Calculated properties

At the r²SCAN+rVV10 level, cubic La3TlN (Pm-3m) shows a ΔH_f of -1.02 eV per atom.
At the r²SCAN+rVV10 level, Ba3MoO3N2 (I4cm) shows a ΔH_f of -2.18 eV per atom.
According to HSE06+D3, ZrSe2 (P-3m1) has a ΔH_f of -1.54 eV per atom.
At the DFT-PBE level, Mn3ZnN (Pm-3m) shows a ΔH_f of -0.21 eV per atom.
At the DFT (r2SCAN) level, cubic ordered Mg0.5Zn0.5Ag (Fm-3m) shows a ΔH_f of -0.13 eV per atom.
According to hybrid DFT (HSE06), cubic Cs2YIO6 (Fm-3m) has a ΔH_f of -1.52 eV per atom.
At the rev-vdW-DF2 level, trigonal Bi2Po2Te (P-3m1) shows a ΔH_f of -0.17 eV per atom.
At the optB86b-vdW level, orthorhombic aluminum thiophosphate (AlPS4) (Cmcm) shows a ΔH_f of -0.58 eV per atom.
At the DFT (r2SCAN) level, trigonal K34Cd5SiO24 (P31m) shows a ΔH_f of -1.38 eV per atom.
At the DFT-PBE level, trigonal La2BI2 (P-3m1) shows a ΔH_f of -0.76 eV per atom.
According to DFT (r2SCAN), TiCo2Zn (Fm-3m) has a ΔH_f of -0.29 eV per atom.
At the hybrid DFT (HSE06) level, SrLaInTe3 (Imm2) shows a ΔH_f of -1.45 eV per atom.
According to hybrid DFT (HSE06), hexagonal AcZn3N3 (P6_3/mmc) has a ΔH_f of -0.25 eV per atom.
At the r²SCAN+D4 level, CuHS (Pmn21) shows a ΔH_f of -0.17 eV per atom.
At the DFT (r2SCAN) level, orthorhombic CsYCdSe3 (Cmcm) shows a ΔH_f of -1.61 eV per atom.
According to r²SCAN+rVV10, cubic NbNiGa (F-43m) has a ΔH_f of -0.43 eV per atom.